Computed values

| compound | symmetry | theory | surface energy σ [J m-2] |
|---|---|---|---|
| hexagonal Mn₅Si₃C (101̄2) | P6₃/mcm | r²SCAN | 1.80 |